DFT results

Q: What does DFT-r2SCAN give for tetragonal FrLiHgTe$_2$ in I$\bar{4}$m2?
A: The length of lattice vector a is 4.688 Å, the cell parameter along the c axis is 16.01 Å, the crystallographic density D$_x$ is 6.472 g/cm³, the mean NN distance is 3.116 Å and the average distance between Te and its 4 nearest neighbours is 2.883 Å.

Task: estimate the DFT-r2SCAN result for LaLuCu2O2Te2 in P4mm.
Answer: calculated energy gap 1.43 eV

Q: What does PET-OMat-S (machine-learned potential) give for orthorhombic Rh$_3$AsP in I2$_1$2$_1$2$_1$ (+1.6% isotropic strain within the (100) plane)?
A: The cell volume per atom is 15.1 Å³/atom.

Task: estimate the DFT-r2SCAN result for Zn2SnGeN4 in I-4 (-1% uniaxial strain along [001]).
Answer: length of lattice vector a 4.664 Å, cell parameter along the c axis 9.075 Å, crystallographic density D$_x$ 6.361 g/cm³, mean NN distance 1.937 Å, shortest bond length from Zn to its first coordination sphere 2.033 Å and maximum first-shell bond length around zinc 2.058 Å

Task: estimate the HISS result for cubic TaMn$_4$Ru in F$\bar{4}$3m.
Answer: cell volume per atom 12.0 Å³/atom

Q: What does r2SCAN+D4 give for trigonal LiTlS in P3m1 (shear strain of +3.38% between the [0001] and [1$\bar{1}$00] directions)?
A: The ΔE vs. the undeformed cell is 0.353 meV per atom and the shearing stress (τ) is 0.151 GPa.

Task: estimate the N12-SX result for monoclinic La$_2$H$_2$Te$_2$SeS in Pm.
Answer: calculated energy gap 2.82 eV

Task: estimate the DFT-r2SCAN result for trigonal rubidium tellurite in P321.
Answer: softest optical mode frequency at q = 0 (negative if unstable) 60.62 cm⁻¹

Task: estimate the SOGGA result for cubic rhenium(VI) oxide (external pressure of 12 GPa).
Answer: softest optical mode frequency at q = 0 (negative if unstable) 361.9 cm⁻¹

Task: estimate the DFT-PBEsol result for trigonal lanthanum yttriate in P3m1 (-0.75% isotropic strain within the (0001) plane) (remark: without LO-TO splitting).
Answer: highest optical phonon frequency at Γ 492 cm⁻¹

Task: estimate the DFT-PBEsol result for monoclinic RbAuTeSe$_2$ in C2/c.
Answer: v$_t$ (polycrystal) 1.158 km/s and θ$_D$ from elastic constants 123.9 K

Task: estimate the TPSSh result for rhombohedral germanium(II) telluride (uniaxial strain ∥ [11$\bar{2}$0]: +3%).
Answer: calculated E$_g$^dir 1.122 eV

Task: estimate the DFT-HSE06 result for MnSc2O in R3m.
Answer: electronic density of states near the Fermi level (within about 0.2 eV) 0.416 states/eV per atom, spin polarization P close to the Fermi level -24.00 % and largest single-site spin moment (m$_{max}$) 4.134 μB

Q: What does DFT-r2SCAN give for Mn3Al2Sn in P-3m1?
A: The magnetization M is 1.61 μB per atom.

Q: What does DFT-PBEsol give for Hg2Zn2Se3Te in P-4m2 (remark: without LO-TO splitting)?
A: The highest optical phonon frequency at Γ is 201 cm⁻¹.

Task: estimate the DFT-r2SCAN result for monoclinic La$_2$C$_2$N$_4$ClF in Pm.
Answer: crystallographic density D$_x$ 4.467 g/cm³, mean NN distance 1.786 Å, length of lattice vector a 5.408 Å, cell length b 3.896 Å, cell parameter along the c axis 7.307 Å and β (conventional cell) 95.45 °